| Formula | Symmetry | Case | Method | Calculated electronic band gap [eV] | expt. |
|---|---|---|---|---|---|
| ordered Hf0.5Zr0.5TiPd | I4/mmm | I4/mmm order with 100% unlike pairs | DFT-PBEsol | 0.00 | - |
| Rh-Sn compound RhSn2 | I4/mcm | +1% biaxial strain in the (110) plane | BLYP | 0.00 | unstrained RhSn2 (C16, I4/mcm): band gap 0 eV (a metal, no gap) |
| Ti-Nb-Ru-Co compound TiNbRu2Co2 | Imm2 | - | DFT-PBEsol | 0.00 | - |
| Mg3Hg2S5 | I-4m2 | - | DFT-PBEsol | 0.99 | - |
| Zr-Co-Cu compound Zr3Co2Cu3 | P-62m | - | PBEsol+DMFT | 0.00 | - |
| iron niobium fluoride (FeNbF6) | Fm-3m | spins alternating (311) planes | DFT-PBEsol | 0.00 | - |
| Y2InGaAl3P7 | Cm | - | DFT-HSE06 | 2.00 | - |
| Sr2AuZn | P21/m | +0.75% biaxial strain in the (001) plane | DFT-PBEsol | 0.00 | - |
| strontium lutetium indium telluride (Sr2LuInTe4) | P2/m | - | DFT-HSE06 | 0.39 | - |
| Mn5Fe | Cm | +0.8% biaxial strain in the (100) plane | HSEsol | 0.00 | - |
| Sc2GeSe4 | P1 | P1 order with 50% unlike pairs | DFT-PBEsol | 0.37 | - |
| Ir6Pt | C2/m | - | DFT-HSE06 | 0.00 | - |